Compound	Case	Theory	Remark	Result
AlH2(N(CH3)3) adsorbate on W(110)	-	rev-vdW-DF2	some starts fell apart, so it may be short-lived	shortest bond from adsorbate Al to surface W 2.59 Å; shortest bond from adsorbate H to surface W 1.85 Å; Al-N bond length within the adsorbate 2.00 Å; C-N bond length within the adsorbate 1.49 Å; longest Al-H bond length within the adsorbate 1.84 Å
AlMe3 adsorbed on bare WC(0001), ending in W	adsorbed as the whole molecule, 1.14 per square nanometre	vdW-DF2	at best metastable, as a reacted form is lower in r2SCAN+rVV10	shortest bond from adsorbate Al to surface W 2.83 Å